Formula	Space group	Method	Heat of formation [eV/atom]
Sr15Cu8CdO24	C2	r²SCAN+U	-2.29